Computed values

Task: estimate the DFT-r2SCAN result for monoclinic Be1 Ca1 O5 Te1 in C2/c.
Answer: me* at 4° from a 0.58 mₑ and effective mass of electrons in the plane perpendicular to that direction 0.65 mₑ

Task: estimate the DFT-r2SCAN result for orthorhombic Ir1 Nb12 Sn3 in Pmmm.
Answer: electronic density of states at the Fermi level N(EF) 0.84 per eV per atom

Q: What does DFT-HSE06 give for trigonal Ge4 K2 O7 in P-3m1?
A: The theoretical lowest direct bandgap is 4.62 eV and the theoretical band gap with SOC is 4.35 eV.

Q: What does r2SCAN+rVV10 give for triclinic (C6H18N2)Cl2 in P-1?
A: The absolute value of the nuclear quadrupole coupling constant of chlorine is 6.44 MHz and the highest-frequency Cl NQR line is 3.27 MHz.

Q: What does DFT-r2SCAN give for cubic Cr4 Ti1 Zr1 in F-43m?
A: The formation enthalpy is 0.1 eV/atom.

Task: estimate the DFT-r2SCAN result for Ta4AuGaC2 in P-6m2.
Answer: ρλ product along the least favorable axis 73.3 ×10⁻¹⁶ Ω m²

Q: What does DFT-r2SCAN give for orthorhombic Cu1 Ga4 Pd1 Sr2 in Amm2?
A: The ⟨V_Bader⟩(Sr) is 20.1 Å³, the ⟨V_Bader⟩(Pd) is 22.7 Å³, the ⟨V_Bader⟩(Cu) is 17.5 Å³ and the ⟨V_Bader⟩(Ga) is 22.6 Å³.

Q: What does DFT-r2SCAN give for rhombohedral Al3 Ni4 Ta1 in R-3m?
A: The EFG Vzz (Ta) is -9.52 ×10²¹ V/m², the EFG asymmetry parameter η at the Ta site is 0.00, the absolute value of the nuclear quadrupole coupling constant of tantalum is 730 MHz and the highest-frequency Ta NQR line is 156 MHz.